Task: estimate the DFT (PBEsol) result for Cs2MgC2O6 (R-3m) (remark: doubtful: it relaxed to a cell whose proportions differ from the given one's by over 8%).
Answer: Debye temperature (elastic) 271.5 K

Q: What does DFT-LDA give for tetragonal Bi3O4I (P4/mmm)?
A: The Debye temperature (elastic) is 258.1 K.